Calculated properties

[HSE] In4AuCu (I422, tetragonal) (remark: doubtful): ΔE_mix vs. I4/mcm AuIn2 and I4/mcm CuIn2 = -8.373 meV per atom